First-principles data

Q: What does r²SCAN+rVV10 give for SnGeTe2 (space group R3m, #160)?
A: The principal component of the electric field gradient at the tin site is -6.50 ×10²¹ V/m², the ηQ(Sn) is 0.00, the principal component of the electric field gradient at the germanium site is -1.88 ×10²¹ V/m², the ηQ(Ge) is 0.00, the magnitude of CQ(Ge) is 8.92 MHz and the highest zero-field quadrupole resonance frequency of the Ge nuclei is 1.49 MHz.